Simulation summary

The reaction Mo(CO)6 → MoC6O6(NH2)* (in which the surface's Si-N bond parts, with what it took from the surface in brackets) at a full inhibitor layer of benzotriazole (bound by benzotriazole + NH2* → C6H4N3* + NH3; 3.4 per nm²), less one molecule per cell, on amorphous Si$_{3}$N$_{4}$ with 4.3 NH$_{2}$ and 4.3 NH per 100 Å² of surface (1.16 nm² of surface per supercell) was studied in ωB97M-V//r²SCAN+rVV10 (remark: not checked against measurements; from a constrained structure, not a true saddle; its edge-sharing tetrahedra may be unusually reactive; one patch of a glass that a learned potential made; the slab has a lower form), where its transition-state energy (relative to the separated reactants) equals 3.18 eV, its activation barrier (from the adsorbed state) equals 3.96 eV and its shift of the transition-state energy by the inhibitor (inhibited less uninhibited surface, each at its best site) equals 2.02 eV.